First-principles data

With r²SCAN, we obtain for a freestanding 0.66 nm (111) film of Rh in Fm-3m, No. 225 (thickness: 3 atomic layers, adsorbate: H (ordered, top side only), coverage: 8 atoms/nm²) (remark: magnetic here, unlike the bulk, perhaps spuriously; functionals differ widely on its moments) a Fermi-level DOS normalized per conductor atom of 1.37 states/(eV atom).

With LDA on PBEsol geometries, we obtain for random substitution of copper by aluminum in Cu in Fm-3m, No. 225 (c = 5.8/100 per lattice site) a DOS at E_F of 0.29 states/(eV atom).

Calculations on random substitution of iridium by phosphorus in Ir in Fm-3m, No. 225 (c = 5.8/100 per lattice site) with LDA on PBEsol geometries yield a DOS at E_F of 0.91 states/(eV atom).

With r2SCAN on PBEsol geometries, we obtain for random substitution of titanium by phosphorus in Ti in P6_3/mmc, No. 194 (c = 6.2/100 per lattice site) (remark: many defects may have changed form on relaxing; a cell changed shape, which a film might not allow) a DOS at E_F of 0.96 states/(eV atom).